Simulation summary

Compound; Case; Method; Remark; ⁹¹Zr nuclear quadrupole coupling constant (NQCC) [MHz]; Spin-up minus spin-down electron count in the atom's Voronoi cell [electrons]
baddeleyite (zirconia); zirconium-site yttrium (YZr), charge 0, spin 1/2, about C1 symmetry, nucleus: Zr with 7 O at 2.06 to 2.19 Å, 2.19 Å from the atom with the most spin; PBEsol on HSE06 geometries; a lower, rearranged state exists; -21.9; -0.012